Computed values

Task: estimate the DFT-r2SCAN result for a (112) slab of Ce₃Rh₄Si₄ [Immm, No. 71].
Answer: E_vac − EF 3.5 eV

Q: What does r2SCAN+rVV10 give for a (011̄3) slab of anti-CdI2-type tantalum hemicarbide?
A: The E_vac − EF is 4.2 eV.

Q: What does r2SCAN+rVV10 give for a (210) slab of Pb₃Ge [P4̄m2, No. 115]?
A: The E_vac − EF is 3.9 eV.

Task: estimate the r2SCAN+rVV10 result for a (212) slab of alpha-diniobium carbide [Pnma, No. 62].
Answer: E_vac − EF 3.8 eV

Q: What does DFT-r2SCAN give for a (101) slab of Ca₂Ni₃Si₂ [Pmma, No. 51] (NSP calculation)?
A: The E_vac − EF is 3.1 eV.

Task: estimate the DFT-r2SCAN result for the (310) surface of CaPd4Sn2 [P42/mnm].
Answer: E_vac − EF 3.7 eV

Q: What does DFT-r2SCAN give for a (105) slab of Sr₂Cu₆As₅ [I4/mmm, No. 139]?
A: The E_vac − EF is 4.3 eV.

Task: estimate the DFT-r2SCAN result for a (120) slab of Mo₂RhB₂ [Pnnm, No. 58].
Answer: E_vac − EF 4.2 eV

Task: estimate the DFT-r2SCAN result for a (111) slab of FeCoGe₄ [Cmmm, No. 65].
Answer: E_vac − EF 4.3 eV

Q: What does DFT-r2SCAN give for a (101̄3) slab of Sc₂Al [P6₃/mmc, No. 194]?
A: The E_vac − EF is 3.5 eV.

Task: estimate the DFT-r2SCAN result for a (201) slab of Ti₄N [Cmmm, No. 65].
Answer: E_vac − EF 4.2 eV

Q: What does DFT-r2SCAN give for a (022̄1) slab of PtGe₆₄ [R3̄m, No. 166]?
A: The E_vac − EF is 4.8 eV.

Q: What does DFT-r2SCAN give for a (112) slab of CaPd₆Bi [P4/mmm, No. 123]?
A: The E_vac − EF is 4.2 eV.

Task: estimate the DFT-r2SCAN result for a (101̄2) slab of Y₅Pb₃ [P6₃/mcm, No. 193].
Answer: E_vac − EF 3.6 eV

Task: estimate the DFT-r2SCAN result for a (211) slab of Sr₃InO [Pm3̄m, No. 221].
Answer: E_vac − EF 2.5 eV

Task: estimate the DFT-r2SCAN result for a (210) slab of BaMgSn₂ [Pnma, No. 62].
Answer: E_vac − EF 3.5 eV